DFT results

We ran B3LYP on strontium tantalum oxide (SrTa2O6) (space group No. 62) (structure from r2SCAN relaxation) and found that its calculated least direct gap is 5.18 eV. Measurements on it find a band gap of 4.4 eV (orthorhombic).
We ran BLYP on barium thulium zinc oxide (BaTm2ZnO5) (space group No. 62) (remark: 4f levels left out) and found that its calculated least direct gap is 3.16 eV.
When SmAlO3 (space group Pnma) is calculated with r2SCAN0 (remark: 4f levels left out), the calculated least direct gap is 7.33 eV.
When monoclinic MoO2 is calculated with HSE06+D3, the calculated least direct gap is 0.46 eV.